Computed values

| compound | case | theory | remark | result |
|---|---|---|---|---|
| non-crystalline Si–B–Al–O–N (32.9 at.% Si, 5.2 at.% B, 2 at.% Al, 26.3 at.% O and 33.5 at.% N) | - | r2SCAN meta-GGA | a learned potential made the glass | low-frequency dielectric constant 6.333 |
| amorphous Al3O3N | holes trapped by the film itself, mean over sites | HSE06 hybrid DFT | this method failed its lab check in oxides; a learned potential made the glass | U_eff (q = +1) -0.12 eV |